compound & functional & remark & transition-state energy relative to the separately adsorbed reactants [eV] \\
\hline
the reaction CH3N(CH)CH2* + O* → CH3N(C)CH2* + OH* on Mo(110) & rev-vdW-DF2 & this method missed its lab check & 1.16 \\